Calculated properties

Formula, Space group, Theory, Remark, ΔE_mix vs. P-6m2 SrCd6Zn4 and P-6m2 SrCd6Ag4 [meV per atom]
SrCd6Zn2Ag2, Amm2, MS-B86bl, doubtful, 2.607